Calculated properties

A neutral vacant C site (Va_C) (site 1 of 2) in TaC [P6_3mc] (calculated in a cell of 32 atoms) was studied in GGA-PBE, where its electronic density of states near the Fermi level (within about 0.4 eV) equals 0.424 states/eV per atom.

Within PBE+D3(BJ), a neutral W-on-Mo antisite defect (W_Mo) (site 1 of 2) in VMo2WS8 [Cm] (calculated in a cell of 24 atoms) is found to have an electronic density of states near the Fermi level (within about 0.4 eV) of 0.239 states/eV per atom.

CrLaAsS [P4/nmm] was studied in GGA-PBE, where its electronic density of states near the Fermi level (within about 0.4 eV) equals 0.252 states/eV per atom and its maximum atom-resolved spin moment equals 3.563 μ_B.

Within r2SCAN+D3(BJ)+SOC, W substituting for Ta in TiNb2TaC4 [P2/m] (1 in 4) is found to have an electronic density of states near the Fermi level (within about 0.4 eV) of 0.333 states/eV per atom.

A neutral Al-on-Cu antisite (13-fold site) in Ag2Cu2Al [I4mm] (25-atom cell) was studied in LDA, where its electronic density of states near the Fermi level (within about 0.4 eV) equals 0.259 states/eV per atom.

Ga2Ta6ZnBe [Amm2] was studied in GGA-PBEsol, where its electronic density of states near the Fermi level (within about 0.4 eV) equals 0.515 states/eV per atom and its E_mix (ref. BeTa3Ga and ZnTa3Ga, both C2/m) equals -0.397 meV atom⁻¹.

ordered Ta0.5Nb0.5Co3 [P4/mmm] was studied in GGA-PBEsol (remark: doubtful: the average over energy may be far from the value at the Fermi level itself, and can even change the other way), where its electronic density of states near the Fermi level (within about 0.4 eV) equals 1.105 states/eV per atom.

A neutral vacant Si site (Va_Si) (site 3 of 3) in MoSi3C4 [P3m1] (calculated in a cell of 32 atoms) was studied in GGA-PBEsol, where its electronic density of states near the Fermi level (within about 0.4 eV) equals 0.277 states/eV per atom.